Compound & Theory & Remark & Thermodynamic threshold energy at 0 K [eV] \\
\hline
the gas-phase dissociative ionization e⁻ + MnCp(CO)2(N2) → MnCp(CO)(N2)⁺ + CO + 2 e⁻ & B2GP-PLYP-D3(BJ)//ωB97X-D3(BJ) & this method's mean absolute error is over its lab check's limit; a ground state's spin is unsure & 9.14 \\